DFT results

Within r²SCAN, Ca<sub>4</sub>RhP (calcium rhodium phosphide) (P4/mmm) is found to have an electric field gradient V<sub>zz</sub> at P of -1.06 ×10²¹ V/m² and a η of the EFG at P of 0.00.